Calculations on a surface Hf atom (bonded to 5 O and N, and to Cl of the adsorbate; 1.2 Å below the adsorbate-free surface's top heavy atom) beside reacted SiMe3Cl (split into C3H9Si (on N) and Cl (on Hf)) on aminated monoclinic HfO2(001), with 3.8 bridging NH2 and 3.8 bridging OH per nm² (coverage 0.95 per nm²) with HSE06 ΔSCF on r2SCAN+rVV10 geometries (remark: its lab check passed, but had no case like this; the surface is metastable, as it has a lower form; other products may be lower; less sure for a transition metal in a compound) yield a Hf 4f7/2 binding energy shift relative to the substrate peak of -0.25 eV.